Simulation summary

the reaction BOC(CH3)(CHC(CH3)(O))* → acac* + B* on Ir(111), acac: acetylacetonate by RPBE//rev-vdW-DF2 (remark: not checked against measurements) => reaction energy (each species adsorbed separately) 0.99 eV
180° domain boundary on (11-20) in wurtzite Al0.750In0.250N, armchair inversion domain boundary, single random configuration of 240 sites by r²SCAN+rVV10 (remark: not checked against measurements) => wall energy 311 mJ/m², mean barrier for the wall to move one step, held flat 291 mJ/m²
adsorbate-free Mo (110) facet, F atom (bonded to C; F-C 1.38 Å; one of 3 alike) of intact adsorbed hexafluoroacetylacetone (enol), adsorbed at an areal density of 0.89/nm² by r²SCAN+rVV10 => height above the adsorbate-free surface's top heavy atom 2.6 Å
the reaction BN(CH3)2* → N(CH3)2* + B* on W(110) by rev-vdW-DF2 => B-N distance in the transition state (breaking bond) 2.34 Å, magnitude of the transition state's imaginary frequency (rigid slab) 245 cm-1, net Bader charge on the adsorbate in the transition state -0.91 e, zero-point correction to the forward barrier -0.07 eV
gaseous MnI2, name: manganese diiodide by r²SCAN-D4//ωB97X-D3(BJ) (remark: not checked against measurements) => adiabatic ionization energy 9.31 eV, adiabatic electron affinity 1.49 eV
amorphous mixed oxide of indium, gallium and zinc in the atomic proportions 1:3:2, Zn atom (bonded to 3 O; to 4 O without the defect; 2.70 Å from the defect) at an O vacancy (charge +2; the missing O was bonded to 2 Ga and 1 Zn; nearest metals Ga at 2.3 Å, Zn at 2.7 Å, Ga at 3.2 Å, Ga at 3.4 Å and Zn at 3.5 Å) by HSE06 on r²SCAN geometries (remark: such values missed their lab check; a learned potential made the glass) => quadrupole coupling C_Q of ⁶⁷Zn 53.3 MHz
(110)-oriented silicon in which every top surface atom carries one F atom, etch step (*Si)(*SiF)2SiF + H2O(g) → (*Si)(*SiF)SiF(OH) + *SiHF (H2O breaking the Si-Si chain bond), A_cell = 1.25 nm² by rev-vdW-DF2//r²SCAN+rVV10 (remark: r2SCAN+rVV10 missed its lab check on barriers) => activation barrier (from the adsorbed state) 2.74 eV, transition-state energy (relative to the separated reactants) 2.38 eV, reverse barrier 2.44 eV
ZrSiO4 in non-crystalline form, reaction Zr-O + H2O → Zr-OH + H-O of one molecule with one Zr-O bond, one scissile bond of 2.02 Å chosen for a low-energy product, 6 O around the attacked Zr, 3 Zr around the leaving O at 92° and 159° to the scissile bond by r²SCAN+rVV10 (remark: a learned potential made the glass; other bonds change too; rough, as the saddle's unstable mode wasn't resolved; the attacked bond doesn't fully break; a higher saddle may lie on the way) => zero-point correction to the transition-state energy (relative to the free gas and the empty glass) 0.11 eV
Li in No. 229, r2SCAN lattice parameters and atomic positions by HSE06 + Boltzmann transport with a constant mean free path (remark: the same calculation in r2SCAN missed its lab check) => ordinary weak-field Hall coefficient at 295 K (negative if electron-like) -1.31 ×10⁻¹⁰ m³/C
the gas-phase ion-pair formation e⁻ + GeI2 → GeI⁺ + I⁻ + e⁻ by ωB97M-V//ωB97X-D3(BJ) (remark: not checked against measurements) => thermochemical threshold energy at 0 K 6.83 eV
the reaction SiCH3* → CH3* + Si* on Si-terminated MnP-type RhSi(011) (axes b < a < c) by harmonic transition-state theory on r²SCAN+rVV10//rev-vdW-DF2 (remark: the same calculation in rev-vdW-DF2 missed its lab check on barriers) => log10 of the forward rate constant in s⁻¹ (200 °C) 1.2, log10 of the forward rate constant in s⁻¹ (300 °C) 3.1, log10 of the forward rate constant in s⁻¹ (400 °C) 4.5, log10 of the backward rate constant in s⁻¹ (300 °C, per site at unit coverages) 1.5
H-terminated Ge0.875Sn0.125(001)-(2×1) apart from the reaction site, pseudomorphically strained to Ge (−1.9%), reaction Cl* + H* → HCl(g) (recombinative desorption) at the two atoms of one dimer (Ge-Cl and Ge-H), in-plane supercell area 2.56 nm² by transition-state theory on RPBE//r²SCAN+rVV10 (remark: r2SCAN+rVV10 missed its lab check on barriers; one random arrangement of the alloy; the products lie above the transition state) => log10 of the rate constant of crossing the barrier in s⁻¹ (300 °C) 0.5, log10 of the rate constant of crossing the barrier in s⁻¹ (400 °C) 2.4, log10 of the rate constant of crossing the barrier in s⁻¹ (500 °C) 3.8
a-SiC:H (42 at.% H, Si40C44H60), reaction Si-CH3 + H2O → Si-OH + CH4 of one molecule with one Si-CH3 bond, at one 1.88 Å bond picked for a low transition state, with the attacked Si bonded to 2 C and 2 Si, and the leaving C to 3 H and 1 Si at angles of 108°, 109° and 114° to the bond, before the molecule comes by r²SCAN+rVV10 (remark: the glass is a bond-switching model) => Bader charge of the attacked Si 1.65 e, Bader charge of the leaving C -0.69 e
process GeH2F(g) + e⁻ → GeH2(g) + F⁺(g) + 2e⁻ by PBE0-D3(BJ)//ωB97X-D3(BJ) (remark: not checked against measurements) => thermochemical threshold energy at 0 K 21.63 eV
wurtzite AlN doped with 8.33% Ga on the cation sites, fully relaxed, one Al44Ga4N48 SQS, uniform switching through the layered hexagonal (P6_3/mmc) structure by r²SCAN+rVV10 => spontaneous polarization (half the charge switched along c) 135.3 μC/cm², mean travel of the anions relative to the cations 1.188 Å, effective charge of an anion over its travel -2.97 e
Ru atom inserted into amorphous MgSiO3, charge state +1, averaged over cells by r²SCAN+rVV10 on r²SCAN geometries (remark: not checked against measurements; a learned potential made the glass; a lower path may be missing) => barrier to migrate 10 Å from its lowest site 2.13 eV